amorphous InGaZnO4 (cooled at 270 K/ps), Ga atom (bonded to 5 O; to 4 O without the defect; 3.84 Å from the defect) at an O vacancy holding one H (charge -1; as H on metal; the missing O was bonded to 1 In and 2 Ga; nearest metals Ga at 1.7 Å, Ga at 1.8 Å, In at 2.5 Å, Ga at 3.4 Å and Zn at 3.4 Å) / DFT-r2SCAN (remark: not checked against measurements; a learned potential made the glass; metals trap two of the electrons, and in HSE06 such forms are almost never as stable as charge +1; includes a lasting rearrangement of the glass; without the cell's charged background, about 0.2 eV higher per unit of positive charge; with the core hole its sign may differ) / Ga 1s binding energy shift in the initial-state approximation, relative to the Ga mean in the pristine film: 0.15 eV / Ga 1s binding energy shift without final-state effects, relative to the same atom in the absence of the defect: -0.26 eV